DFT results

the reaction RuCl2(CO)* → RuCl2* + CO* on Ru(0001) / harmonic transition-state theory on r²SCAN+rVV10//rev-vdW-DF2 (remark: the same calculation in rev-vdW-DF2 missed its lab check on barriers) / 200 °C forward rate constant, log10(k/s⁻¹): 11.4 / 300 °C forward rate constant, log10(k/s⁻¹): 11.7 / 400 °C forward rate constant, log10(k/s⁻¹): 11.9 / log10 of the reverse rate coefficient in s⁻¹ per surface site at 300 °C, for unit coverages of the reacting species: 7.6
the reaction HCOOH* → CHOH* + O* on Rh(111) precovered with 3.0 CH2CHCH2 per nm², 1.01 nm² cell / harmonic transition-state theory on RPBE//rev-vdW-DF2 (remark: the reactant is unbound in this method, so this means little) / 200 °C forward rate constant, log10(k/s⁻¹): 0.5 / 300 °C forward rate constant, log10(k/s⁻¹): 2.6 / 400 °C forward rate constant, log10(k/s⁻¹): 4.1
decomposition of chemisorbed OH into hydrogen and oxygen adatoms on Mo(110) pre-covered with 8.0 oxygen atoms per nm², slab area 1.12 × 10⁻¹⁴ cm² per cell / harmonic transition-state theory on rev-vdW-DF2 (remark: this method missed its lab check on clean surfaces' barriers; the layer rearranges into a higher form than its reference, and a lower one may exist) / 200 °C forward rate constant, log10(k/s⁻¹): 2.6 / 300 °C forward rate constant, log10(k/s⁻¹): 4.4 / 400 °C forward rate constant, log10(k/s⁻¹): 5.7 / log10 of the reverse rate coefficient in s⁻¹ per surface site at 300 °C, for unit coverages of the reacting species: -1.7